YAl2InN4 [P2/m, No. 10] / r2SCAN / ΘD (elastic): 686.0 K
Ga3AlAs2Sb2 [R3m, No. 160], +2.25% biaxial strain in the (0001) plane / PBE / lattice constant a: 4.340 Å / c lattice constant: 41.02 Å / ρ: 4.686 g cm⁻³ / mean nearest-neighbor separation: 2.573 Å / min. Sb–1NN distance: 2.671 Å / longest Sb–neighbour distance in the first coordination sphere: 2.698 Å
CdZnAsCl [R3m, No. 160] / PET-OMAD-S (machine-learned potential) / modulus of rigidity (Hill average): 12.38 GPa / aggregate Young's modulus Y (VRH): 32.56 GPa / c11: 82.63 GPa / c12: 42.69 GPa / c13: 9.66 GPa / c33: 28.08 GPa
Co2WTeO8 [P2, No. 3] / PBE / ρ: 6.883 g cm⁻³ / mean nearest-neighbor separation: 1.929 Å / lattice constant a: 4.662 Å / lattice parameter b: 5.723 Å / c lattice constant: 5.040 Å / conventional unit-cell parameter β: 90.72 degrees